DFT results

Q: What does HSE06 give for a regular C-C bond with an added S atom near the SiO2/polar-face 4H-SiC interface (model 4) (1.1 Å deep in 4H-SiC, interface 1, Si-face (0001) 4H-SiC/SiO2) (remark: one site in one model; this method missed its lab check)?
A: The isotropic S-33 hyperfine coupling of the atom with the most spin (charge state -1) is 54.2 MHz.